Simulation summary

Task: estimate the HSE06 result for the H<sub>i</sub>–Ti<sub>Al</sub> pair in 2H-aluminum nitride (charge -1, spin 1/2, about Cs symmetry, nucleus: Al with 4 N at 1.85 to 1.91 Å, 3.25 Å from the atom with the most spin, mean of 2 alike) (remark: the isotropic part lacks core polarization).
Answer: ²⁷Al principal hyperfine constant A<sub>ii</sub> (smallest in magnitude) 2.05 MHz, intermediate-magnitude principal value of the ²⁷Al hyperfine tensor 2.80 MHz and ²⁷Al principal hyperfine constant A<sub>ii</sub> (largest in magnitude) 4.09 MHz

Task: estimate the HSE06 result for Ru<sub>i</sub> in α-alumina [#167] (charge -1, spin 1/2, about C1 symmetry, nucleus: Al with 6 O at 1.80 to 1.99 Å, 4.55 Å from the atom with the most spin) (remark: this charge is never the stable one; the isotropic part lacks core polarization).
Answer: ²⁷Al principal hyperfine constant A<sub>ii</sub> (smallest in magnitude) 31.2 MHz, intermediate-magnitude principal value of the ²⁷Al hyperfine tensor 31.2 MHz and ²⁷Al principal hyperfine constant A<sub>ii</sub> (largest in magnitude) 36.5 MHz